Q: What does HSE06 on r²SCAN geometries give for a Zn atom (neighbours O at 1.94, 1.95, 2.05, 2.18 and 2.36 Å; nearest metal Zn at 2.74 Å; 4.52 Å from the defect) at interstitial H (charge 0; as H on metal; nearest metals Zn at 1.7 Å, Zn at 1.7 Å, Zn at 2.6 Å, Zn at 2.7 Å and Zn at 3.0 Å) in melt-quenched amorphous InGaZnO4 (quench rate 270 K/ps) (remark: a learned potential made the glass; this form is never the stable one in HSE06)?
A: The net s spin on the atom (in its PAW sphere) is -0.003 electrons, the net p spin on the atom (in its PAW sphere) is 0.004 electrons and the net d spin on the atom (in its PAW sphere) is 0.012 electrons.